[r2SCAN+rVV10//rev-vdW-DF2] reaction 5/2 Zn(C2H5)2(g) + RuF5(g) → Ru(s) + 5/2 ZnF2(g) + 5/2 C2H4(g) + 5/2 C2H6(g) (remark: this method missed its lab check, putting depositions too far uphill): reaction energy from total electronic energies = -4.60 eV, thermodynamic driving force as ΔG of reaction at 200 °C, each gas at 1 bar = -7.04 eV, thermodynamic driving force as ΔG of reaction at 300 °C, each gas at 1 bar = -7.52 eV, thermodynamic driving force as ΔG of reaction at 400 °C, each gas at 1 bar = -7.99 eV
[r2SCAN+rVV10//rev-vdW-DF2] reaction MoO2I2(g) + 2/9 (CH3)3CNH2(g) → Mo(s) + 8/9 CO2(g) + 1/9 N2(g) + 2/9 H2O(g) + 2 HI(g) (remark: this method missed its lab check, putting depositions too far uphill): reaction energy from total electronic energies = 2.05 eV, thermodynamic driving force as ΔG of reaction at 200 °C, each gas at 1 bar = 0.59 eV, thermodynamic driving force as ΔG of reaction at 300 °C, each gas at 1 bar = 0.34 eV, thermodynamic driving force as ΔG of reaction at 400 °C, each gas at 1 bar = 0.09 eV